Simulation summary

CsBiSSe (space group R3m), -0.8% biaxial strain parallel to (0001)
functional: DFT-LDA
volume per atom: 30.2 Å³ per atom